Simulation summary

Within PBEsol on HSE06 geometries, a native C interstitial (Cᵢ) in 3C-SiC (3C polytype, charge 0, spin 1, about D2d symmetry, nucleus: C with 1 C at 1.37 Å and 2 Si at 1.78 Å, part of the defect and with the most spin, mean of 2 alike) (remark: not a gapped ground state in this method) is found to have an isotropic ¹³C hyperfine coupling a of 12.4 MHz, an axial ¹³C hyperfine coupling b (A∥ = a + 2b) of 20.9 MHz and a net spin on the atom (in its Voronoi cell) of 0.543 electrons.